Simulation summary

According to PET-MAD-S 1.6 (machine-learned potential), Li2AlGaTe4 (I-4) has a formation energy of -0.82 eV per atom.

At the MS1 level, Hf substituting for W (HfW) in cubic RuMn₄W (No. 216) (substituted fraction x = 1/4) (remark: doubtful: the average over energy may be far from the value at the Fermi level itself, and can even change the other way) shows a density of states within about 0.4 eV of the Fermi level of 1.003 states/eV per atom.